{"compound": "tin oxide SnO2", "space_group": "R32, no. 155", "method": "DFT (PBE)", "unit-cell parameter a [Å]": 9.508, "c-axis lattice parameter [Å]": 9.307, "ρ [g/cm³]": 3.091, "average nearest-neighbour interatomic distance [Å]": 1.962, "measured": "SnO2 (tetragonal, P42/mnm): density = 6.95 g/cm³ (293 K)"}
{"compound": "ordered AgAsS1.5Te0.5Se", "space_group": "Cm, no. 8", "method": "DFT (PBE)", "unit-cell parameter a [Å]": 10.38, "b-axis length [Å]": 8.177, "c-axis lattice parameter [Å]": 8.100, "ρ [g/cm³]": 4.349, "average nearest-neighbour interatomic distance [Å]": 2.427, "cell angle beta (conventional cell) [°]": 123.9}
{"compound": "barium titanium tin oxide Ba2TiSnO6", "space_group": "Pmm2, no. 25", "method": "DFT (PBE)", "unit-cell parameter a [Å]": 4.101, "b-axis length [Å]": 8.153, "c-axis lattice parameter [Å]": 4.179, "ρ [g/cm³]": 6.384, "average nearest-neighbour interatomic distance [Å]": 2.153, "shortest O–X distance (X in the first shell) [Å]": 1.825}
{"compound": "ordered ZrS0.5Se0.5Te", "space_group": "P3m1, no. 156", "system": "uniaxial strain ε = -1% along [1-100]", "method": "PBE+D3(BJ)", "unit-cell parameter a [Å]": 3.711, "c-axis lattice parameter [Å]": 13.03, "ρ [g/cm³]": 5.825, "average nearest-neighbour interatomic distance [Å]": 2.716, "shortest S–X distance (X in the first shell) [Å]": 2.548, "longest S bond length in the first coordination shell [Å]": 2.550}